Simulation summary

| Formula | Space group | Case | Functional | Remark | Result |
|---|---|---|---|---|---|
| monoclinic HfO2 | P2_1/c | Na_Hf, energetically preferred configuration in each charge state | HSE06 | not checked against measurements | algebraically smallest eigenvalue of Pij, the elastic dipole tensor, in the -3 charge state with EF at the valence-band edge (positive if the crystal expands) 4.4 eV; second-largest principal value of the elastic dipole tensor Pij at q = -3 with the Fermi level at the valence band edge (positive sign for expansion) 8.9 eV; maximum principal elastic dipole, charge -3, EF − E_VBM = 0 (positive for expansion) 20.4 eV |
| 4H-SiC | P63mc | interstitial Ge, in the lowest form on its migration path | HSE06 | a rival form or path lies close; not checked against measurements | algebraically smallest eigenvalue of Pij, the elastic dipole tensor, in the +2 charge state with EF at the valence-band edge (positive if the crystal expands) 19.9 eV; second-largest principal value of the elastic dipole tensor Pij at q = +2 with the Fermi level at the valence band edge (positive sign for expansion) 20.3 eV; maximum principal elastic dipole, charge +2, EF − E_VBM = 0 (positive for expansion) 22.2 eV |